Simulation summary

Calculations on WFe in P63/mmc with r2SCAN meta-GGA yield an E_f of 0.23 eV atom⁻¹.
Calculations on CuSeS3 in P1 with r2SCAN+rVV10 yield an E_f of -0.01 eV atom⁻¹.
With r2SCAN meta-GGA, we obtain for VPd6Ga in P4/mmm an E_f of -0.39 eV atom⁻¹.
Calculations on In3Ge2 in P2/m with r2SCAN meta-GGA yield an E_f of 0.05 eV atom⁻¹.
With r2SCAN meta-GGA, we obtain for ErHfZnSi2 in Pmmn an E_f of -0.68 eV atom⁻¹.
With r2SCAN+rVV10, we obtain for Sc3Se4 in C2/m an E_f of -1.98 eV atom⁻¹.
With r2SCAN+U+rVV10, we obtain for Mn2WO7 in P3c1 an E_f of -1.93 eV atom⁻¹.
Calculations on Fe2GeO5 in P-1 with HSE06 hybrid DFT yield an E_f of -1.72 eV atom⁻¹.
Calculations on SnWSe5 in P3 with r2SCAN+rVV10 yield an E_f of -0.36 eV atom⁻¹.
With r2SCAN+rVV10, we obtain for MgNiGe3As4 in P1 an E_f of -0.12 eV atom⁻¹.
With HSE06 hybrid DFT, we obtain for MnTcO3 in R3c an E_f of -1.72 eV atom⁻¹.
With DFT (PBEsol), we obtain for MoMn5C3 in Cm an E_f of -0.05 eV atom⁻¹.